First-principles data

ordered KCd₀.₅Zn₀.₅As [P6̄m2, hexagonal] by DFT-PBEsol (remark: doubtful: the cell is unstable against strain in DFT) -> elastic stiffness c11 54.48 GPa, elastic stiffness c12 70.56 GPa, elastic stiffness c13 7.98 GPa, elastic stiffness c33 31.75 GPa, elastic stiffness c44 13.27 GPa